{"compound": "ScTa2Ru3", "space_group": "P4/mmm", "method": "PBEsol", "elastic tensor component C33 [GPa]": 325.1, "elastic tensor component C44 [GPa]": 88.99, "directionally averaged bare plasma frequency [eV]": 3.969, "ωp (basal plane) [eV]": 4.518, "unscreened plasma frequency along c [eV]": 2.535, "ρ0λ averaged over transport directions [10⁻¹⁶ Ω m²]": 14.06}
{"compound": "Hf3S4Te2", "space_group": "P3m1, #156", "method": "rVV10", "cell volume per atom [Å³/atom]": 25.5}